Simulation summary

SevenNet-l3i5 (machine-learned potential) predicts that orthorhombic Bi1 O2 Se1 Y1 (Cmcm, #63) has a volume per atom of 18.8 A^3/atom. HSE12s gives triclinic Ag1 Ta2 (P-1, #2) a theoretical band-gap energy of 0.00 eV. HSE06 hybrid DFT gives a neutral Ga vacancy in Sc3RuRh2Ga3 (P-62m) (27-atom cell, from the pure elements) (remark: doubtful: it includes the strain energy of another functional's geometry) a defect formation energy of 2.45 eV. HSE06+D3 gives rhombohedral Hf3 S5 Te1 (R3, #146) an electron effective mass m* of 0.56 m_0.